Ni$_2$GeSi in Pmc2$_1$, #26, (010) surface plane, 11.2 Å thin film | GGA-PBEsol (remark: doubtful) | density of states at the Fermi level 0.579 states/eV per atom
CuNi$_2$I$_6$ in C2/m, #12, two-dimensional structure, number of layers: 2 | GGA-PBE (remark: not the ground state) | density of states at the Fermi level 0.596 states/eV per atom | near-E$_F$ spin polarization 57.13 % | maximum spin magnetic moment on a single atom 1.122 μB
WC-type molybdenum mononitride in P$\bar{6}$m2, #187, (11$\bar{2}$0) surface plane, 8.5 Å thin film | GGA-PBE | density of states at the Fermi level 0.669 states/eV per atom
TaSe$_2$ (tantalum diselenide) in P6$_3$/mmc, #194 | PBE+D3(BJ) | density of states at the Fermi level 0.919 states/eV per atom
PdAg$_2$, (001)-cut slab, approximately 9 Å thick, {110} in cubic notation | RPBE | density of states at the Fermi level 0.260 states/eV per atom
ScNbC2 in R-3m, (11-20) surface, 9.6 Å film | GGA-PBE | density of states at the Fermi level 0.220 states/eV per atom
PtNiGeSi in Pmn2$_1$, #31, (100) surface plane, 5.3 Å thin film | GGA-PBEsol | density of states at the Fermi level 0.493 states/eV per atom
MgP2TiS6 in C2 | PBE+D3(BJ) (remark: not the ground state) | density of states at the Fermi level 0.397 states/eV per atom | near-E$_F$ spin polarization 50.44 % | maximum spin magnetic moment on a single atom 1.047 μB
TiWO$_4$ in P$\bar{4}$2$_1$m, #113, (100) surface plane, 9.6 Å thin film | r²SCAN | density of states at the Fermi level 0.338 states/eV per atom
VSeTe in P-3m1 | PBE+D2 | density of states at the Fermi level 0.180 states/eV per atom | near-E$_F$ spin polarization -53.42 % | maximum spin magnetic moment on a single atom 0.805 μB
PtNiSi$_2$ in Pmc2$_1$, #26, (010) surface plane, 17.6 Å thin film | GGA-PBE | density of states at the Fermi level 0.499 states/eV per atom
In$_3$AsP$_2$ in P4mm, #99 | GGA-PBEsol | density of states at the Fermi level 0.368 states/eV per atom
rock-salt niobium monocarbide | GGA-PBEsol | density of states at the Fermi level 0.373 states/eV per atom | mean Fermi velocity ⟨v$_F$⟩ 8.042 10⁵ m/s
NiSi (nickel monosilicide) in Pmmn, #59, (010) surface plane, 9.8 Å thin film | AM05 | density of states at the Fermi level 0.370 states/eV per atom
RhCo in Amm2, #38, (010) surface plane, 7.4 Å thin film | GGA-PBE | density of states at the Fermi level 1.567 states/eV per atom | near-E$_F$ spin polarization -32.55 % | maximum spin magnetic moment on a single atom 1.982 μB
CaHfSi$_2$ in Amm2, #38 | DFT-LDA | density of states at the Fermi level 0.429 states/eV per atom | mean Fermi velocity ⟨v$_F$⟩ 4.593 10⁵ m/s | VRH shear modulus G 69.85 GPa | Young's modulus (Voigt–Reuss–Hill average) 171.6 GPa | Poisson's ratio (Voigt–Reuss–Hill average) 0.228 | longitudinal wave velocity of the polycrystalline aggregate 5.691 km s⁻¹
NiCu in P4/nmm, #129, (001) surface plane, 7.0 Å thin film | WC | density of states at the Fermi level 1.339 states/eV per atom | near-E$_F$ spin polarization -68.76 % | maximum spin magnetic moment on a single atom 0.423 μB
CoNiB2 in Pmn21 | r2SCAN+rVV10 | density of states at the Fermi level 0.388 states/eV per atom
TaSnSe4 in P2/m, sheet, 1 layer | r2SCAN+rVV10 | density of states at the Fermi level 0.468 states/eV per atom
HfTiN$_2$ in P$\bar{3}$m1, #164, (10$\bar{1}$0) surface plane, 10.7 Å thin film | GGA-PBE | density of states at the Fermi level 0.424 states/eV per atom
NbSnSeS$_3$ in Pm, #6, two-dimensional structure, number of layers: 2 | PBE+D3(BJ) | density of states at the Fermi level 0.475 states/eV per atom
NbW2Mo2 in Fmmm, (010) surface, 6.7 Å film | GGA-PBEsol | density of states at the Fermi level 1.048 states/eV per atom
Ta$_2$PdSe$_6$ in C2/m, #12, two-dimensional structure, number of layers: 2 | PBE+D3(BJ) | density of states at the Fermi level 0.188 states/eV per atom
ZrTiSe$_4$ in P2/m, #10, two-dimensional structure, thickness 1 layer | PBE+D3(BJ) | density of states at the Fermi level 0.167 states/eV per atom
fcc Fe in Fm-3m, (001) surface, 14.0 Å film | GGA-PBEsol (remark: not the ground state) | density of states at the Fermi level 1.281 states/eV per atom | near-E$_F$ spin polarization -8.93 % | maximum spin magnetic moment on a single atom 2.737 μB
MgPb in R-3m, (11-20) surface, 8.9 Å film | r²SCAN | density of states at the Fermi level 0.499 states/eV per atom
SnPtSe$_4$ in C2/m, #12 | PBE+rVV10L | density of states at the Fermi level 0.125 states/eV per atom
LuZrAu$_4$ in C2/m, #12, (100) surface plane, 13.3 Å thin film | r²SCAN | density of states at the Fermi level 0.538 states/eV per atom
RuCuAl$_2$ in P4/mmm, #123, (110) surface plane, 8.5 Å thin film | GGA-PBE (remark: doubtful) | density of states at the Fermi level 0.349 states/eV per atom
TlGaTeS in R3m, #160, two-dimensional structure, number of layers: 4 | DFT-LDA | density of states at the Fermi level 0.251 states/eV per atom
Ni$_2$AlAs in Pmn2$_1$, #31, (010) surface plane, 10.8 Å thin film | r²SCAN | density of states at the Fermi level 0.553 states/eV per atom
Ag (elemental silver) | DFT-LDA | density of states at the Fermi level 0.264 states/eV per atom | mean Fermi velocity ⟨v$_F$⟩ 14.22 10⁵ m/s